Calculated properties

| Compound | Space group | Case | Theory | Remark | Result |
|---|---|---|---|---|---|
| CsCuSe | P6₃/mmc | - | DFT-PBEsol | - | lowest optical phonon at the zone centre (negative if imaginary) 45.74 cm⁻¹; onset of strong absorption (10 per μm) 1.887 eV; reflectance at 589 nm 24.44 %; refractive index at 589 nm 2.850; extinction coefficient at 589 nm 0.514; refractive index at 193 nm 2.010 |
| Co₃Cu | Pmmn | - | MS-B86bl | - | magnetic moment 1.34 μB/atom |
| RbBrF₂ | R3̄m | - | vdW-DF-cx | - | formation energy -2.01 eV/atom |
| ε-tellurium tetraiodide | - | (001) biaxial strain, ε = +2.4% | r2SCAN+D4 | - | calculated smallest direct gap 2.093 eV |
| Cd₂SeTe | P3m1 | - | DFT-r2SCAN | - | bulk modulus 44 GPa |
| α-oxygen (O) | - | +2% strain applied along the [010] axis | HSE06+D3 | doubtful: two programs disagree under rVV10 | lattice constant a 6.003 Å; lattice constant b 3.502 Å; lattice constant c 4.321 Å; mean distance to the nearest neighbour 1.209 Å |
| Rh₃Co₄Ni | Pmm2 | - | DFT-PBEsol | - | density of states within about 0.2 eV of the Fermi level 1.194 states/eV per atom; spin polarisation near the Fermi level -16.55 %; largest spin moment on one atom 1.754 μB |
| Hf₂NbS₃Te₃ | P3m1 | - | optB88-vdW | - | density of states within about 0.2 eV of the Fermi level 0.500 states/eV per atom |